First-principles data

1. beta-Y<sub>2</sub>Si<sub>2</sub>O<sub>7</sub> [#12], Ag<sub>Y</sub> center, 1 out of 6: MACE-MPA-0 (machine-learned potential) ΔE<sub>sub</sub> 10.37 eV
2. Al1 Cu1 Ni1 Zr1 [#164], Hg<sub>Al</sub> center (next to 6 Ni), 1 out of 8: DFT (PBEsol) ΔE<sub>sub</sub> 1.46 eV
3. Au6 Pd1 Ti1 [#12], Zn<sub>Pd</sub> center, 1 out of 4: HSE06 hybrid DFT ΔE<sub>sub</sub> -0.19 eV
4. 1T-TiSe2 [P-3m1], Si substituting for Se, 1 in 18: PET-MAD-S 1.6 (machine-learned potential) (remark: doubtful: it includes the strain energy of another functional's geometry) ΔE<sub>sub</sub> 3.70 eV